{"compound": "Na5MnS4", "space_group": "Pmmn", "method": "r²SCAN shifted to the HSE06 gap", "refractive index at 589 nm (along a)": 2.12, "refractive index at 589 nm (along b)": 2.15, "refractive index at 589 nm (along c)": 2.47}
{"compound": "NaPb2GaO6", "space_group": "R3", "method": "r²SCAN shifted to the HSE06 gap", "refractive index at 589 nm (across c)": 2.64, "refractive index at 589 nm (along c)": 2.70}
{"compound": "Fr2PbBr2Cl2", "space_group": "I4/mmm", "method": "r²SCAN shifted to the HSE06 gap with spin–orbit coupling", "refractive index at 589 nm (across c)": 2.05, "refractive index at 589 nm (along c)": 1.99}
{"compound": "K2PbGeCl6", "space_group": "R3", "method": "r²SCAN shifted to the HSE06 gap with spin–orbit coupling", "refractive index at 589 nm (across c)": 2.02, "refractive index at 589 nm (along c)": 1.96}